First-principles data

| Formula | Space group | Functional | Remark | Volume per atom [Å³/atom] |
|---|---|---|---|---|
| Fe11Si5 | Pm-3m | DFT-HSE06 | doubtful | 11.9 |
| RuCo2NiGe4 | Pm | MACE-MPA-0 (machine-learned potential) | - | 13.9 |